| Crystal | System | Theory | Remark | Thermodynamic charge-state transition energy (+1/-2) measured from the valence band top of 4H-SiC [eV] |
|---|---|---|---|---|
| vacant Si site near the SiO₂/4H-SiC interface, SiO₂ on both polar faces | 0.7 Å into the 4H-SiC from interface 1, the Si face, (0001), of 4H-SiC against SiO2, at a site bonded to 3 C + 1 O | TASK | one site in one model; a metastable level in HSE06; the defect moves or rebonds away from this site; includes a wider rearrangement of the stack; not converged with the cell's size; the same calculation in HSE06 missed its lab check | 1.68 |